Simulation summary

1. Hf5 Zn1 in P4/mmm: r2SCAN bulk modulus 110 GPa
2. Ni1 Pd3 Sb6 Sn2 in R3̄: MACE-MPA-0 (machine-learned potential) bulk modulus 78 GPa
3. Ge4 Ir2 Pt1 in R3̄m: MACE-MPA-0 (machine-learned potential) bulk modulus 152 GPa
4. tritin tetraoxide (Sn₃O₄) in Pbam: PBEsol bulk modulus 42 GPa
5. Ag2 Pt5 V1 in I4/mmm: PET-OMat-S (machine-learned potential) bulk modulus 180 GPa
6. Ir2 Ru1 Si2 in P3̄m1: PET-OMat-S (machine-learned potential) bulk modulus 225 GPa
7. Hg3 Ru2 Y1 in P6/mmm, lattice parameters set to YRu₂Zn₃ values: HSE06 bulk modulus 314 GPa
8. CaH2F4 in Fddd: HSE06 bulk modulus 58 GPa
9. La1 Y4 in R3̄m: PET-OMat-S (machine-learned potential) bulk modulus 34 GPa
10. Co2 Fe4 Pd1 in I4mm: MACE-MPA-0 (machine-learned potential) bulk modulus 180 GPa
11. Co1 Ni2 in Cmcm: r2SCAN bulk modulus 218 GPa
12. Ga1 Se2 in P1: r2SCAN bulk modulus 23 GPa